Simulation summary

Calculations on the reaction O-H* + Sn(iPr)(NMe2)3 → O-Sn(iPr)(NMe2)2* + HNMe2 (first ligand exchange) on α-cristobalite SiO2(101) with a single-silanol surface concentration of 4.9 × 10¹⁴ cm⁻² (lateral cell size 1.63 nm²) with HSE06-D3(BJ)//r2SCAN+rVV10 yield a calculated thin-slab band gap with surface states for the starting surface of 7.75 eV, an E_HOMO − E_vac of the slab before the reaction step of -9.20 eV and a slab LUMO energy relative to vacuum before the reaction step of -1.44 eV. Calculations on the etch step (*Si)(*SiH)2Si(OH) + H2O(g) + NH3(g) → (*SiH)2Si(OH)2 + *SiH + NH3(g) (H2O breaking the Si-Si back bond, with NH3 as the proton's relay) on H-terminated Si(110) (one H per surface Si atom) (1.25 nm² slab model) with HSE06-D3(BJ)//r2SCAN+rVV10 (remark: its k-points omit Γ, so the gap may be too wide; the saddle covers only a later part of the step) yield a calculated thin-slab energy gap at the reaction saddle point, taking surface states into account of 2.48 eV. With r2SCAN+rVV10, we obtain for the etch step (*Si)GeF3 + HF(g) → *SiH + GeF4(g) (HF breaking the last Ge-Si back bond; once the site has reacted with 2 F2) on (100)-oriented Si0.5Ge0.5 with a 2×1 surface whose dimer atoms each carry one F (at the Ge that starts bonded to F at 1.70, F at 1.76, F at 1.76, F at 2.27 and Si at 2.37 Å, whose 2.37 Å bond breaks, 1.22 nm² cell) (remark: its k-points omit Γ, so the gap may be too wide; one random arrangement of the alloy) a calculated electronic band gap of the thin slab prior to the step, with surface states included of 1.66 eV and a calculated thin-slab energy gap at the reaction saddle point, taking surface states into account of 1.65 eV. Calculations on the etch step *ZnF2 + HCl(g) → *ZnF2-Cl + H (on 1 O), where Cl is shared with Zn (HCl splitting its H-Cl bond) on fluorinated wurtzite ZnO(10-10) with 11.9 F per nm² (1.34 nm² slab model) with HSE06-D3(BJ)//r2SCAN+rVV10 (remark: the surface is metastable, as it has a lower form) yield a calculated electronic band gap of the thin slab prior to the step, with surface states included of 3.03 eV, an E_HOMO − E_vac of the slab before reaction of -8.91 eV, a lowest unoccupied level of the slab relative to the vacuum level before reaction of -5.89 eV and a calculated energy gap Eg of the thin slab with its surface states after reaction, before product desorption of 2.97 eV. Calculations on the etch step (*Ge)(*GeH)GeF2 + HF(g) → (*GeH)GeF3 + *GeH (HF breaking the Ge-Ge back bond; once the site has reacted with 1 HF) on H-terminated Ge(110) (one H per surface Ge atom) (1.36 nm² slab model) with HSE06-D3(BJ)//r2SCAN+rVV10 (remark: its k-points omit Γ, so the gap may be too wide) yield a calculated electronic band gap of the thin slab prior to the step, with surface states included of 2.41 eV, an E_HOMO − E_vac of the slab before reaction of -5.42 eV, a lowest unoccupied level of the slab relative to the vacuum level before reaction of -3.01 eV, a calculated thin-slab energy gap at the reaction saddle point, taking surface states into account of 1.76 eV and a calculated energy gap Eg of the thin slab with its surface states after reaction, before product desorption of 2.42 eV. Calculations on the etch step (*Br)(*O)2ZnBr → the surface without it + ZnBr2(g) (ZnBr2 leaving; once the site has reacted with 2 HBr) on bare amorphous InGaZnO4 (at the Zn that starts bonded to O at 1.92, O at 2.03, Br at 2.33 and Br at 2.63 Å, whose 1.92 Å bond breaks, whose 2.03 Å bond breaks, 1.16 nm² cell) with HSE06-D3(BJ)//r2SCAN+rVV10 (remark: one patch of a glass that a learned potential made) yield a calculated electronic band gap of the thin slab prior to the step, with surface states included of 2.82 eV, an E_HOMO − E_vac of the slab before reaction of -7.74 eV and a lowest unoccupied level of the slab relative to the vacuum level before reaction of -4.92 eV. With HSE06-D3(BJ)//r2SCAN+rVV10, we obtain for the etch step CHF3(g) → CHF2 (on 1 As) + F (on 1 Ga) (CHF3 breaking its C-F bond) on adsorbate-free GaAs(110) (1.35 nm² slab model) (remark: its k-points omit Γ, so the gap may be too wide) a calculated electronic band gap of the thin slab prior to the step, with surface states included of 2.03 eV, an E_HOMO − E_vac of the slab before reaction of -5.70 eV, a lowest unoccupied level of the slab relative to the vacuum level before reaction of -3.67 eV, a calculated thin-slab energy gap at the reaction saddle point, taking surface states into account of 2.03 eV and a calculated energy gap Eg of the thin slab with its surface states after reaction, before product desorption of 2.03 eV. Calculations on the etch step (*Si)CH3 + *Si-H → *Si-*Si + CH4(g) (CH4 leaving, with a neighbour's H; once the site has reacted with 2 H2) on H/4H-SiC(000-1) at a coverage of one H on every surface C site (0.98 nm² slab model) with HSE06-D3(BJ)//r2SCAN+rVV10 (remark: on the hexagonally stacked one of this polytype's two terraces) yield a calculated electronic band gap of the thin slab prior to the step, with surface states included of 3.47 eV, an E_HOMO − E_vac of the slab before reaction of -4.69 eV, a lowest unoccupied level of the slab relative to the vacuum level before reaction of -1.22 eV and a calculated thin-slab energy gap at the reaction saddle point, taking surface states into account of 2.41 eV.